| formula | space group | system | method | remark | result |
|---|---|---|---|---|---|
| Y2SiS | #141 | (100)-oriented surface, 11.2 Å thick film | optB88-vdW | doubtful: it includes the strain energy of another functional's geometry | surface energy 0.96 J/m² |
| AuPS2 | Pm | sheet, 3 layers | r²SCAN+D3(BJ) | - | theoretical band gap 0.75 eV |